oxygen vacancy in amorphous mixed Ga–Sn oxide, metal ratio Ga:Sn = 1:1 by HISS (remark: a learned potential made the glass; not checked against measurements) → inter-site standard deviation of the lowest single-step vacancy migration energy, charge +2 0.46 eV
H-occupied O vacancy in amorphous In-W oxide with In:W = 14:1 by r²SCAN (remark: a learned potential made the glass; not checked against measurements; only 6 of 12 sites gave a value; in r2SCAN it would probably ionise first at most sites) → site-to-site standard deviation of the minimum single-hop barrier from metal-bound H to a hydroxyl, q = +1 0.16 eV
O at an interstitial site in a-InGaZnO4 by r²SCAN (remark: a learned potential made the glass; not checked against measurements; it may sooner change its charge at some sites; a lower hop is often missed) → standard deviation over sites of the lowest single-hop barrier (charge -2, the spare oxide ion moves on) 0.28 eV
F on O's site in amorphous Ga-Zn oxide (Ga:Zn = 5:1) by DD-PBE0 (remark: a learned potential made the glass; not checked against measurements; a lower hop is often missed; one hop doesn't show how mobile it is) → site-to-site standard deviation of the lowest single-hop migration barrier of F in charge state +1 0.60 eV